With DFT (PBEsol), we obtain for NaGaTe2 [R-3m] an enthalpy of formation of -0.44 eV per atom.

With DFT (PBEsol), we obtain for MgSn2CdTe4 [P2/m] an enthalpy of formation of -0.39 eV per atom.

With DFT-LDA, we obtain for Fe4TiSi3 [P4/mmm] (remark: doubtful: it includes the strain energy of another functional's geometry) an enthalpy of formation of -0.79 eV per atom.

With LAK, we obtain for C2H10N2S5 [P21212] (remark: doubtful: it includes the strain energy of another functional's geometry) an enthalpy of formation of -0.22 eV per atom.

With TPSS, we obtain for PdNi2AuIn2 [Cmmm] (remark: doubtful: it includes the strain energy of another functional's geometry) an enthalpy of formation of -0.06 eV per atom.

Calculations on Hf6AlGa2N3 [C2/m] with GAM (remark: doubtful: it includes the strain energy of another functional's geometry) yield an enthalpy of formation of -0.70 eV per atom.

With PET-OMat-S (machine-learned potential), we obtain for FeCo2B [Pnma] an enthalpy of formation of -0.21 eV per atom.

With PET-MAD-S 1.6 (machine-learned potential), we obtain for LuB2C2 [P4/mbm] an enthalpy of formation of -0.54 eV per atom.